{"compound": "Ba2SiF8", "space_group": "C2/m", "method": "PBEsol+D3", "CBM effective mass [m_0]": 0.55}
{"compound": "ScSbSeTe2", "space_group": "C2/m", "method": "r²SCAN+rVV10", "CBM effective mass [m_0]": 0.55}
{"compound": "Li2ZnBr2Cl2", "space_group": "Cmm2", "method": "r²SCAN+D3(BJ)", "CBM effective mass [m_0]": 0.40}
{"compound": "Fr2GeCl4", "space_group": "I4/mmm", "method": "DFT (r2SCAN)", "CBM effective mass [m_0]": 0.28}
{"compound": "ordered Li0.5Na0.5AgI2", "space_group": "I-42m", "method": "DFT (r2SCAN)", "CBM effective mass [m_0]": 0.29}
{"compound": "Y2In2AlN5", "space_group": "R-3m", "method": "DFT (LDA)", "CBM effective mass [m_0]": 0.36}
{"compound": "Mg2AgGaTe4", "space_group": "I-42m", "method": "DFT-PBEsol", "CBM effective mass [m_0]": 0.12}
{"compound": "Na3TeO4Cl", "space_group": "P-43m", "method": "MVS", "CBM effective mass [m_0]": 0.59}
{"compound": "K5H4F", "space_group": "R-3m", "method": "DFT-PBEsol", "CBM effective mass [m_0]": 0.54}
{"compound": "TiSi2C3", "space_group": "P63mc", "method": "DFT (r2SCAN)", "CBM effective mass [m_0]": 0.84}
{"compound": "PbZn3S4", "space_group": "P-43m", "method": "hybrid DFT (HSE06)", "CBM effective mass [m_0]": 0.35}
{"compound": "SrCaMgN6C6O6", "space_group": "R3", "method": "hybrid DFT (HSE06)", "remark": "doubtful", "CBM effective mass [m_0]": 1.68}
{"compound": "ordered Na2ZrSe1.5S1.5", "space_group": "Cm", "method": "DFT (r2SCAN)", "remark": "doubtful", "CBM effective mass [m_0]": 0.98}
{"compound": "Li5PTe", "space_group": "P4/mmm", "method": "MS0", "CBM effective mass [m_0]": 0.42}
{"compound": "Hf3SeS5", "space_group": "R3", "method": "optB88-vdW", "CBM effective mass [m_0]": 0.58}
{"compound": "CaC4Se4", "space_group": "I41/amd", "method": "AM05", "remark": "doubtful", "CBM effective mass [m_0]": 0.59}
{"compound": "NaK2F3", "space_group": "I4/mmm", "method": "TM", "CBM effective mass [m_0]": 0.55}
{"compound": "Sr2Al3GaS4Se4", "space_group": "Pm", "method": "PBEsol+D3(BJ)", "remark": "doubtful", "CBM effective mass [m_0]": 0.67}
{"compound": "BeAg2SnTeSe3", "space_group": "P1", "method": "DFT (r2SCAN)", "CBM effective mass [m_0]": 0.12}
{"compound": "Cs2ZnGeTe4", "space_group": "I-42m", "method": "DFT (r2SCAN)", "CBM effective mass [m_0]": 0.46}
{"compound": "Na2H2I3Br", "space_group": "Fmm2", "method": "MS1", "CBM effective mass [m_0]": 0.32}
{"compound": "Mg5ZnS2Te4", "space_group": "P3m1", "method": "DFT-PBEsol", "CBM effective mass [m_0]": 0.19}
{"compound": "ordered SrLuCuSe1.5S1.5", "space_group": "Cm", "method": "r²SCAN+SOC", "CBM effective mass [m_0]": 0.57}
{"compound": "SrSnSSe", "space_group": "Pmm2", "method": "WC", "remark": "doubtful: the gap is so narrow that the bands may be inverted", "CBM effective mass [m_0]": 0.23}